Computed values

| Compound | Space group | Theory | Result |
|---|---|---|---|
| Mg$_2$AgZn$_{16}$ | R3m, no. 160 | r2SCAN meta-GGA | unscreened free-carrier plasma energy ħω_p 5.67 eV; smallest principal Drude plasma energy ħω_p 5.47 eV; lowest plasmon energy 11.72 eV; −ε$_1$/ε$_2$ at 633 nm 0.69; solar absorptance of an opaque sample 21 %; T$_{lum}$ (film thickness 10 nm) 11 % |
| CeNiBr$_6$ | P-31m, no. 162 | r2SCAN+U+rVV10 | E$_{form}$ -1.29 eV per atom |